Task: estimate the DFT-HSE06 result for a neutral Ge interstitial in Ba9Ge4O (C2/m) (28-atom cell).
Answer: calculated largest E_g near the Fermi energy 0.325 eV and calculated gap between the highest occupied and lowest unoccupied levels 0.028 eV

Q: What does DFT-HSE06 give for a (10-10) film of MoVC₂ (about 10 Å thick, with silicon in place of the outermost carbon)?
A: The average DOS within approximately ±0.2 eV of the Fermi level is 0.573 states/eV per atom.